DFT results

At the harmonic transition-state theory on optB88-vdW//rev-vdW-DF2 level, SiHOC(CH₃)(CHC(CH₃)(O))* → acac* + SiH* on Ru(10-11) (acac: acetylacetonate) (remark: the same calculation in rev-vdW-DF2 missed its lab check on barriers) shows a log10 of the forward rate constant in s⁻¹ (200 °C) of 7.2, a log10 of the forward rate constant in s⁻¹ (300 °C) of 8.1 and a log10 of the forward rate constant in s⁻¹ (400 °C) of 8.8.